First-principles data

bare Cu(100), tetrakis(ethylmethylamido)hafnium adsorbed, 1.01 nm² cell by r2SCAN+rVV10 (remark: crowded by its periodic images) → minimum Hf(molecule)–Cu(surface) distance 2.91 Å, minimum N(molecule)–Cu(surface) distance 2.11 Å, maximum relative elongation of the molecule's Hf–N bonds on adsorption 6 %, net Bader charge on the adsorbed molecule -0.01 e